- LaMn2Ge2 (Fmmm, no. 69): GGA-PBEsol mean atomic volume 17.5 Å³ per atom
- CdYAl (P6_3/mmc, no. 194): r²SCAN crystallographic density Dx 5.524 g/cm³, average nearest-neighbor distance 2.882 angstrom, a-axis length 4.672 angstrom, length of lattice vector c 7.260 angstrom, avg. NN distance at the Cd site (3 neighbors) 2.698 angstrom
- Zr2S (P6_3/mmc, no. 194), +0.75% strain applied along the [0001] axis: r²SCAN average strain perpendicular to the loading direction -0.220 %
- Pb2CaSbBr2Cl (P4/mmm, no. 123): HISS bulk modulus 34 GPa